DFT results

Within r²SCAN+rVV10, a vacuum-separated ZrO2 (-101) slab containing 8 cation layers and constructed from the monoclinic structure (space group P21/c) (with 3 adsorbed NH3 per face in a 35 Å² surface unit cell) (remark: not checked against measurements) is found to have an effective co-ordination number of cation layer 1, counting inwards from each face and averaging the two of 6.4, an effective co-ordination number of cation layer 2, counting inwards from each face and averaging the two of 6.8, an effective co-ordination number of cation layer 3, counting inwards from each face and averaging the two of 6.7 and an effective co-ordination number of cation layer 4, counting inwards from each face and averaging the two of 6.7.
an isolated GaN(0001) slab of 6 cation planes built from the P6_3mc wurtzite phase ((2×2) cell, OH⁻(ads) on the (+) face, H⁺(ads) on the (−) face, 4 of each per 35 Å²) was studied in r²SCAN+rVV10 (remark: not checked against measurements; the relaxation didn't fully converge), where its effective coordination number in cation layer 1, counted from the positively polarized surface equals 5.2, its effective coordination number in cation layer 2, counted from the positively polarized surface equals 3.9, its effective coordination number in cation layer 3, counted from the positively polarized surface equals 4.0, its effective coordination number in cation layer 4, counted from the positively polarized surface equals 4.0, its effective coordination number in cation layer 5, counted from the positively polarized surface equals 4.0 and its effective coordination number in cation layer 6, counted from the positively polarized surface equals 4.0.
a freestanding (011)-oriented Hf0.5Zr0.5O2 thin film 8 cation layers thick, cut from the ferroelectric orthorhombic Pca2_1 phase (polar c axis, alternating Hf and Zr planes, under +1.5% biaxial strain, clean surfaces) was studied in r²SCAN+rVV10 (remark: not checked against measurements; it may have no barrier to the lower form; only metastable), where its effective coordination number in cation layer 1, counted from the positively polarized surface equals 4.4, its effective coordination number in cation layer 2, counted from the positively polarized surface equals 6.3, its effective coordination number in cation layer 3, counted from the positively polarized surface equals 6.5, its effective coordination number in cation layer 4, counted from the positively polarized surface equals 6.5, its effective coordination number in cation layer 5, counted from the positively polarized surface equals 6.3 and its effective coordination number in cation layer 6, counted from the positively polarized surface equals 6.4.